DFT results

NpU2Cs3S9 (P-3m1) was studied in r2SCAN+rVV10, where its effective density of states at the valence band edge at room temperature equals 1.5e+19 cm⁻³, its energy offset ΔE to the next same-spin valence band equals 0.05 eV and its ΔE to VB top of opposite spin equals 0.06 eV. PaF4 (P-421c) was studied in r2SCAN meta-GGA, where its effective density of states at the valence band edge at room temperature equals 1.2e+20 cm⁻³ and its energy offset ΔE to the next same-spin valence band equals 0.25 eV.